r²SCAN run on diamond cubic silicon [Fd-3m], sulfur substitutional adjacent to a nitrogen interstitial (S_Si–N_i), charge state +1 (remark: such values missed their lab check; one k-point can split like atoms by about 0.3 eV; the frozen core may make Si's shifts 10 to 20% too large) finished: initial-state Si 2p binding-energy shift from the perfect crystal (one atom 4.1 Å from the defect's centre) = 1.16 eV, initial-state Si 2p binding-energy shift from the perfect crystal (mean over 2 atoms 4.3 Å from the defect's centre) = 0.41 eV, initial-state Si 2p binding-energy shift from the perfect crystal (one atom 4.5 Å from the defect's centre) = 0.13 eV, initial-state Si 2p binding-energy shift from the perfect crystal (mean over 2 atoms 4.9 Å from the defect's centre, the lower in value of 2 sorts there) = -0.08 eV, initial-state Si 2p binding-energy shift from the perfect crystal (mean over 2 atoms 4.9 Å from the defect's centre, the higher in value of 2 sorts there) = 0.40 eV, initial-state Si 2p binding-energy shift from the perfect crystal (one atom 5.6 Å from the defect's centre) = 0.18 eV
rev-vdW-DF2 run on a 2-atom Ta cluster on a free monolayer of MoS2, with one top S in 16 missing, lowest form found, unreacted with the surface (remark: the same calculation in r2SCAN+rVV10 missed its lab check; each separated part has a vacancy of its own; rests on an intact structure that is metastable against reacting with the surface; the program warned about an electronic state; the flat form isn't level) finished: binding energy per atom against isolated adatoms (positive if bound) = -0.41 eV, energy to detach one atom as an isolated adatom = -0.83 eV
rev-vdW-DF2 run on the reaction RhCl3* → RhCl2* + Cl* on Rh(111) (remark: this method puts whole depositions too far uphill) finished: reaction energy (each species adsorbed separately) = -0.32 eV
optB88-vdW//rev-vdW-DF2 run on W(N(CH3)2) adsorbed on Si-terminated tetragonal WSi2(112) (remark: the same calculation in rev-vdW-DF2 missed its lab check) finished: formation energy (against W(s), CH4(g), NH3(g) and H2(g)) = 1.32 eV
r2SCAN+rVV10 run on clean (110) facet of Mo, reaction Mo(NMe2)4 → C8H23MoN4* + H* (by C-H scission; Mo(NMe2)4 = tetrakis(dimethylamido)molybdenum) at a full inhibitor layer of acetic acid (bound by AcOH → C2H3O* + O* + ½ H2; 3.9 per nm²), 1.54 nm² surface unit cell (remark: an unconfirmed saddle) finished: Bader charge of the reacting Mo atom at the transition state = 0.57 e, Bader charge of the reacting C atom at the transition state = 0.53 e, Bader charge of the reacting H atom at the transition state = -0.29 e
HSE06 on r2SCAN geometries run on a-In–Ga–Zn–O with cation ratio In:Ga:Zn = 3:1:2, Zn atom (bonded to 4 O; 3.25 Å from the defect) at an O vacancy holding one H (charge -1; as H on metal; the missing O was bonded to 2 In, 1 Ga and 1 Zn; nearest metals Ga at 1.9 Å, Zn at 1.9 Å, In at 2.1 Å, In at 2.3 Å and In at 3.7 Å) (remark: such values missed their lab check; a learned potential made the glass; metals trap two of the electrons, and in HSE06 such forms are almost never as stable as charge +1) finished: quadrupole coupling C_Q of ⁶⁷Zn = -20.8 MHz
r2SCAN+rVV10 on rev-vdW-DF2 geometries run on clean Cu(111) single-crystal surface, ordered monolayer of the alcohol C12H26O (R-OH → RO* + ½ H2, R = dodecyl), 5.21 molecules/nm², 2 per cell (remark: not checked against measurements) finished: reaction energy per molecule (from the uncoated surface and the gas, negative if favourable) = -1.27 eV, work function of the uncoated surface = 4.95 eV
r2SCAN with HSE06 band edges run on c-boron phosphide, sodium interstitial (Na_i) (remark: a lower state may be missing) finished: highest stable charge = 1 e, lowest stable charge = 0.00 e
r2SCAN+rVV10 run on α-cristobalite SiO2(101) with 4.9 single silanols per nm², O atom (in C10H11HfO; bonded to H and Hf; accepting an H bond from O, donating an H bond to O) of the adsorbed product of the step O-Hf(C5H5)2Cl* + H2O → O-Hf(C5H5)2(OH)* + HCl (earlier: HfCp2Cl2 binds at O-H and loses Cl as HCl), coverage 0.61 per nm² (remark: the product may have lower forms) finished: bond length O-H = 0.97 Å, bond length O-Hf = 2.00 Å, hydrogen-bond length from H to its acceptor (accepted from O) = 1.74 Å, hydrogen-bond length from H to its acceptor (donated to O) = 2.17 Å, height above the adsorbate-free surface's top heavy atom = 1.5 Å
ωB97M-V/SMD//B3LYP-D4 with 12 explicit outer waters plus a DLPNO-CCSD(T) correction found without them run on ligand-exchange equilibrium [Hf(OH)4(H2O)2] + CH4N2O ⇌ [Hf(CH4N2O)(OH)4(H2O)] + H2O in water, ligand, in any protonation state: urea (remark: not checked against measurements, and ωB97M-V/SMD's mean absolute error on binding constants is 1.8 log units) finished: log10 of the equilibrium constant at 25 °C = 0.8
HSE06 on r2SCAN geometries run on a-In–Ga–Zn–O with cation ratio In:Ga:Zn = 1:2:1, Ga atom (bonded to 5 O; to 4 O without the defect; 3.77 Å from the defect) at interstitial H (charge -1; as H on metal; nearest metals Ga at 1.6 Å, Zn at 2.1 Å, Ga at 2.7 Å, Ga at 3.1 Å and Ga at 3.2 Å) (remark: such values missed their lab check; a learned potential made the glass; usually not the lowest form at this charge; includes a lasting rearrangement of the glass) finished: quadrupole coupling C_Q of ⁷¹Ga = 14.6 MHz
HSE06 run on •Ga≡N3 defect near the Al2SiO5/GaN(0001) interface, d = 0.8 Å into GaN from interface #1, GaN(0001) (Ga face)–Al2SiO5, ε_F at VBM(GaN), ref. H2 molecule (remark: one site in one model; not checked against measurements) finished: formation energy from the H-passivated site (charge +1) = -2.07 eV, formation energy from the H-passivated site (charge 0) = 0.85 eV, formation energy from the H-passivated site (charge -1) = 4.38 eV
LAK with a full core hole on r2SCAN geometries run on a-In–Ga–Zn–O with cation ratio In:Ga:Zn = 3:1:1, O atom (neighbours In at 2.10 Å (which has 5 O), In at 2.16 Å (4 O), In at 2.26 Å (6 O), In at 2.45 Å (6 O); 2.27 Å from the defect) at an O vacancy (charge +2; the missing O was bonded to 3 In; nearest metals In at 2.1 Å, In at 2.2 Å, In at 2.3 Å, In at 3.2 Å and In at 3.3 Å), 1 eV smearing, energy calibration from the experimental ZnO peak position (remark: not checked against measurements; a learned potential made the glass) finished: peak cross-section of the O K-edge absorption (1st of 3 peaks) = 0.90 Mb, peak cross-section of the O K-edge absorption (2nd of 3 peaks) = 0.58 Mb, peak cross-section of the O K-edge absorption (3rd of 3 peaks) = 0.53 Mb
rev-vdW-DF2 run on a 4-atom Co cluster on monolayer 1T-HfS2, lowest form found, unreacted with the surface (remark: the same calculation in r2SCAN+rVV10 missed its lab check; rests on an intact structure that is metastable against reacting with the surface; the flat form isn't level) finished: energy to detach one atom as an isolated adatom = -0.19 eV, energy to split into adsorbed clusters of 2 and 2 atoms = 0.46 eV
r2SCAN on HSE06 geometries run on beta-silicon nitride, carbon incorporated on the nitrogen sublattice adjacent to a vacancy on the nitrogen sublattice (CN–VN), charge -1, spin 1/2, on the N site with 3 Si at a mean 1.73 Å and the N site with 3 Si at a mean 1.74 Å, about Cs symmetry, nucleus: C with 3 Si at 1.78 Å, part of the defect, 2.87 Å from the atom with the most spin finished: net spin on the atom (in its Voronoi cell) = 0.007 electrons
RPBE run on single Mo adatom on Ir(111) covered by one pseudomorphic Pt layer (remark: not checked against measurements; functionals disagree on its spin; the added element's arrangement is assumed) finished: hopping diffusion barrier in the easiest direction = 0.147 eV
rev-vdW-DF2 run on reaction CNH* → CN* + H* on Si-terminated ZrSi2(021) (axes c < a < b) (remark: this method missed its lab check) finished: activation barrier from the adsorbed reactant = 0.75 eV
PBE0-D3(BJ)/SMD//B3LYP-D4 run on aqueous cleavage of the Si-Sb bond of SiH2(OH)-SbH2 (a cluster model of antimony-doped silicon) by water, direct pathway with no adduct intermediate, in pure water, 3 extra water molecules treated explicitly (remark: this method missed its lab check) finished: Gibbs energy of the reactant complex relative to the separated reactants (25 °C) = 9.8 kJ/mol, Gibbs energy of the first transition state relative to the separated reactants (Si-O forms, Si-Sb breaks and H transfer, 25 °C) = 60.4 kJ/mol, Gibbs energy of the intermediate relative to the separated reactants (with the bond broken and a new group on the center, 25 °C) = 38.4 kJ/mol, Gibbs energy of the second transition state relative to the separated reactants (H transfer, 25 °C) = 37.9 kJ/mol, Gibbs energy of the product complex relative to the separated reactants (25 °C) = -51.4 kJ/mol
r2SCAN ΔSCF on HSE06 geometries run on HfO2/nitrided SiO2 on Si(001), Si atom (bonded to 1 O at 1.72 Å and 2 Si at 2.44 Å; 0.0 Å from the defect's centre; at the Si/SiO2 interface at the channel's upper face) at a Si dangling bond (backed by two Si and one O) (charge -1; at the Si/SiO2 interface at the channel's upper face) in a stack (remark: atoms' shifts narrowly missed their lab check; one small model of the interface; the frozen core made Si's shifts 12% too large in test molecules) finished: core-level Si 2p binding-energy shift (relative to the mean line inside the Si without the defect) = -0.47 eV
PBEsol ΔSCF on r2SCAN geometries run on Ti3AlC(001)/amorphous HfO2/Ti3AlC(001), Al atom (bonded to 7 Ti at 2.68 to 2.92 Å and 1 Hf at 2.75 Å; 3.8 Å from the defect's centre; 0.3 Å into the electrode from the electrode's outer plane) at Si on Hf's site (3.2 Å into the amorphous HfO2 from the electrode's outer plane) in a stack (remark: atoms' shifts narrowly missed their lab check; one small model of the interface; the stack's own moments are left out) finished: core-level Al 2p binding energy (from the Fermi level, calibrated to one measured line) = 71.90 eV
HISS + transition-state theory with r2SCAN prefactors run on an O vacancy holding one H in amorphous InGaZnO4 of low density (4.75 g/cm³), mean over sites (remark: a learned potential made the glass; not checked against measurements) finished: log10 of the lowest-barrier hop's rate per second (charge +1, H moves among the metals, at 100 °C) = -9.3, log10 of the lowest-barrier hop's rate per second (charge +1, H moves among the metals, at 250 °C) = -2.6, log10 of the lowest-barrier hop's rate per second (charge +1, H moves among the metals, at 400 °C) = 1.1
harmonic transition-state theory on optB88-vdW//rev-vdW-DF2 run on SiI2N(CH3)2* → N(CH3)2* + SiI2* on the Si-terminated TiSi(210) surface (b < c < a) (remark: the same calculation in rev-vdW-DF2 missed its lab check on barriers; the barrier may be too low, as DFT didn't follow the whole path) finished: log10 of the forward rate constant in s⁻¹ (200 °C) = -3.2, log10 of the forward rate constant in s⁻¹ (300 °C) = -0.6, log10 of the forward rate constant in s⁻¹ (400 °C) = 1.3
ωB97M-V//ωB97X-D3(BJ) run on gas-phase dissociation TaCl5(thf)⁻ → TaCl5⁻ + THF, thf: tetrahydrofuran (remark: not checked against measurements) finished: dissociation energy at 0 K = 0.79 eV
a collision-limit estimate on ωB97M-V//PBE0-D3(BJ) run on gas-phase reaction AlH → Al + H (remark: not checked against measurements) finished: log10 of an upper bound on the high-pressure rate constant in s⁻¹ (200 °C) = -18.4, log10 of an upper bound on the high-pressure rate constant in s⁻¹ (300 °C) = -12.5, log10 of an upper bound on the high-pressure rate constant in s⁻¹ (400 °C) = -8.3
optB88-vdW//rev-vdW-DF2 run on CH3CH2CH2 adspecies on the Si-terminated (011) surface of IrSi (cell axes b < a < c) (remark: the same calculation in rev-vdW-DF2 missed its lab check) finished: formation energy (against CH4(g) and H2(g)) = 0.88 eV
r2SCAN+rVV10 run on polar orthorhombic (Pca21) HfO2 with Ti on 6.25% of the cation sites, (001) thin film under 0% biaxial strain, one quasirandom Hf30Ti2O64 supercell (remark: not checked against measurements) finished: lattice constant a = 5.222 Å, lattice constant b = 4.999 Å, lattice constant c = 5.030 Å
transition-state theory on rev-vdW-DF2//r2SCAN+rVV10 run on Si0.5Ge0.5(100)-(2×1), with one Cl on each dimer atom, etch step (*Si)SiCl3 + *Ge-Cl → *Si-*Ge + SiCl4(g) (SiCl4 leaving, with a neighbour's Cl; once the site has reacted with 2 Cl2), 1.22 nm² cell (remark: r2SCAN+rVV10 missed its lab check on barriers; includes the strain of a crowded layer; one random arrangement of the alloy) finished: log10 of the rate constant of crossing the barrier in s⁻¹ (25 °C) = 6.1, log10 of the rate constant of crossing the barrier in s⁻¹ (250 °C) = 9.1, log10 of the rate constant of crossing the barrier in s⁻¹ (600 °C) = 10.6
rev-vdW-DF2 on r2SCAN+rVV10 geometries run on amorphous As2Se3, reaction As-As + H2O → As-OH + H-As of one molecule with one As-As bond, at one 2.57 Å bond picked as typical, with the attacked As bonded to 2 Se and 1 As, and the leaving As to 2 Se and 1 As at angles of 96° and 97° to the bond (remark: barely checked against measurements; a learned potential made the glass; probably about 0.2 eV too low, to judge by coupled cluster on molecules; the highest of 2 saddles; a higher saddle may lie on the way) finished: transition-state energy (relative to the free gas and the empty glass) = 1.82 eV, activation barrier (from the molecule's lowest state beside the bond) = 2.02 eV
optB88-vdW//rev-vdW-DF2 run on surface-bound SiCl3I on silicon-terminated NiSi2(111) (remark: the same calculation in rev-vdW-DF2 missed its lab check on binding energies) finished: harmonic free energy of adsorption at 10 Pa (200 °C) = 0.66 eV, harmonic free energy of adsorption at 10 Pa (300 °C) = 0.92 eV, harmonic free energy of adsorption at 10 Pa (400 °C) = 1.17 eV
LAK on r2SCAN geometries run on In-Ga-O in the amorphous phase (In:Ga at. ratio 1:2), Ga atom (bonded to 5 O at 1.87 to 2.04 Å), sample 2, generated by quenching, no defect introduced (remark: such values missed their lab check; a learned potential made the glass) finished: quadrupole coupling C_Q of ⁷¹Ga = -13.4 MHz
PBEsol run on NbSi2 [P6222], off-center O on Si's site (remark: not checked against measurements) finished: formation energy relative to that of O's most stable site (extreme Nb-rich limit, where a native defect costs no energy) = 0.00 eV, formation energy relative to that of O's most stable site (extreme Si-rich limit, where a native defect costs no energy) = 3.02 eV, formation energy relative to that of O's most stable site (chemical potentials midway between their two extremes) = 0.81 eV
PBEsol on r2SCAN+rVV10 geometries run on a free-standing (0001) film of 6 cation layers cut from wurtzite (P63mc) AlN, 2×2 cell, with 3 × (OH⁻ added on the positive face and H⁺ added on the negative face) per 33 Å² cell (remark: not checked against measurements) finished: surface energy (mean of both faces, relative to the crystal and free H2O at 0 K) = -0.11 J/m², energy relative to the bulk wurtzite (P63mc) phase and free H2O at 0 K = -19.1 meV per cation, energy change from the bare film (per pair of charges put on the faces, taking up H2O, negative if favorable) = -5.161 eV